Computed values

adsorbed Ru(CH$_3$C(O)CC(CH$_3$)O) fragment on the Al-terminated (100) facet of RuAl; r2SCAN+rVV10//rev-vdW-DF2 (remark: the same calculation in rev-vdW-DF2 missed its lab check); formation energy w.r.t. Ru(s) + CH$_4$(g) + H$_2$O(g) + H$_2$(g) 5.92 eV
amorphous In2O3, In atom (bonded to 6 O; 3.36 Å from the defect) at interstitial H (charge -1; as H on metal; nearest metals In at 1.8 Å, In at 2.0 Å, In at 2.2 Å, In at 3.0 Å and In at 3.4 Å); LAK on r2SCAN geometries (remark: such values missed their lab check, which had only other elements; a learned potential made the glass; usually not the lowest form at this charge; includes a lasting rearrangement of the glass); ¹¹⁵In C_Q -199 MHz